α-cristobalite SiO₂(101) slab bearing 4.9 single silanols (≡Si-OH) per square nanometer of surface, band of the Si-O stretch of OH bonded to Si (mixed with the bend of OH bonded to Si; motion of the slab's own bonds; 5 modes per cell) at the reacting site before the step O-H* + HfBr4 → O-HfBr3* + HBr, cell covering 1.6 square nanometres by rev-vdW-DF2 (remark: such values missed their lab check in r2SCAN+rVV10) -> intensity-weighted centroid of the harmonic frequencies 893 cm⁻¹